Within ωB97M-V/C-PCM//B3LYP-D4, the aqueous cleavage of the Si-O bond of Si(OH)2-O in the ring Si(OH)2O(SiH2O) (a cluster model of strained SiO2) by water (helped by NH3) (3 further explicit waters, etchant at 1 mol/L, associative path) (remark: this method missed its lab check) is found to have a Gibbs free energy of activation ΔG‡ at 25 °C for the greatest climb from the reactants or any previously reached minimum of 23.5 kJ mol⁻¹ and a decadic logarithm of the Eyring–Polanyi rate per bond in s⁻¹ at 25 °C with etchant at 1 mol dm⁻³ of 8.7.